AM05 gives layered hexagonal AlN (P63/mmc) a shear modulus (Hill average) of 124.1 GPa, a Young's modulus (Hill average) of 312.1 GPa, an energy relative to the wurtzite structure of 88.55 meV/atom, a Poisson's ratio (Hill average) of 0.257 and a longitudinal speed of sound in a polycrystal of 10.44 km/s. Measurements on AlN (P63mc) find a shear modulus of 128 GPa (isotropic average), a Young's modulus of 310 GPa (ceramic, 99.8% pure), a Poisson's ratio of 0.24 (ceramic) and a longitudinal speed of sound of 10.7 km/s (ceramic, density 3.23 g/cm3).